{"formula": "Ti5MnRh4", "sg": "P4/mmm", "xc": "PBEsol", "ΔH_f [eV/atom]": -0.70}
{"formula": "LaRuNAs", "sg": "P4/nmm", "case": "neutral La interstitial, 32-atom cell, from the pure elements", "xc": "PET-OMAD-S (machine-learned potential)", "formation energy [eV]": 1.48}
{"formula": "In2MnZnF6", "sg": "Fm-3m", "case": "Fe_Mn, substitution level 1/4", "xc": "PBEsol", "total magnetization of the cell [μB]": 19, "max. atomic spin moment m_s [μB]": 4.319}
{"formula": "In4GaAs3Sb2", "sg": "Cm", "case": "(010) slab, film thickness 6.6 Å", "xc": "r2SCAN+SOC", "remark": "doubtful: it includes the strain energy of another functional's geometry", "surface formation energy [J/m^2]": 0.53}
{"formula": "LiBiS", "sg": "P2_1/m", "xc": "r2SCAN", "mean atomic volume [Å³ per atom]": 24.9}
{"formula": "Co3PtAl4", "sg": "Im-3m", "xc": "LDA", "electronic density of states near the Fermi level (within about 0.4 eV) [states/eV per atom]": 0.554, "degree of spin polarisation around E_F [%]": 11.57, "max. atomic spin moment m_s [μB]": 0.367}
{"formula": "MnFe2PtNi2", "sg": "P4mm", "xc": "PBEsol", "remark": "not the ground state", "polycrystalline shear wave velocity [km/s]": 2.884, "Debye temperature from elastic constants [K]": 418.4}
{"formula": "Rh2AgSe4", "sg": "I41/amd", "case": "neutral Rh-on-Ag antisite, 28-atom cell, from the pure elements", "xc": "SCAN+rVV10", "remark": "doubtful: it includes the strain energy of another functional's geometry", "formation energy [eV]": -0.03}